{"compound": "SrNiReO6", "space_group": "C2", "method": "r2SCAN+U", "effective mass of holes in the b direction [m_e]": 4.0, "hole eff. mass (5° from a) [m_e]": 5.5, "effective hole mass along a direction tilted 5° from the normal to the a–b plane [m_e]": 22}
{"compound": "C₁₄H₁₄BrNO₃", "space_group": "P1̄", "method": "r2SCAN+rVV10", "hole eff. mass (2° from [110]) [m_e]": 5.3}
{"compound": "Mg₅CrSe₆", "space_group": "C2/m", "method": "r2SCAN", "effective mass of holes in the b direction [m_e]": 0.84, "effective hole mass along a direction tilted 18° from the normal to the a–b plane [m_e]": 1.4, "hole eff. mass (18° from a) [m_e]": 20}
{"compound": "BaBi2Nb2O9", "space_group": "I4/mmm", "method": "r2SCAN", "effective mass of holes in the a–b plane [m_e]": 1.8}